C11b WSi2 with Cu substituted on W sites at the (112)[1-10] symmetric tilt grain boundary, W-site substitution at the loosest site, GB area per solute 0.82 nm² by r²SCAN (remark: not checked against measurements) -> segregation energy relative to a substitutional site in bulk WSi2 (negative = favorable segregation) -0.38 eV
substitutional B on Si sites at the WSi2(110)/TiN(111) interface (tetragonal WSi2, Ti-terminated TiN), solute in place of Si, 0.6 Å away from the interface plane, areal density one solute per 0.71 nm², 4:9 cell matching, rotation angle 0.2°, TiN in-plane strains of 1.2% and 0.4% by r²SCAN (remark: not checked against measurements; an idealized interface, with no sites tried inside the TiN) -> segregation energy relative to a substitutional site in bulk WSi2 (negative = favorable segregation) -0.25 eV
P substituting for Si at the coincidence interface of tetragonal WSi2(110) with Si-terminated 3C-SiC(111), one solute atom per 0.71 nm², matched at 4:9 surface cells, rotated by 0.2°, SiC strained by -1.7% and -2.5% by PBEsol (remark: not checked against measurements; an idealized interface, with no sites tried inside the SiC) -> solute binding energy at the most stable site relative to a substitutional site in bulk WSi2, negative if bound -0.99 eV